HSE run on an O vacancy with added H near the interface of amorphous SiO2 on amorphous InGaZnO4, 1.3 Å into the amorphous InGaZnO4 from interface 1 (remark: one site in one model; a lower structure may be missing; the passivant doesn't stay bonded at the defect; includes a wider rearrangement of the stack; not checked against measurements) finished: binding energy (positive if bound) relative to interstitial H 6.0 Å into the amorphous InGaZnO4, Fermi level at the VBM of amorphous InGaZnO4 = 0.10 eV, binding energy versus interstitial H 6.0 Å into amorphous InGaZnO4, positive if bound, E_F at the center of the a-InGaZnO4 band gap = 0.10 eV, binding energy of H relative to interstitial H at 6.0 Å into the amorphous InGaZnO4, positive for bound, E_F at the a-InGaZnO4 CBM = 0.10 eV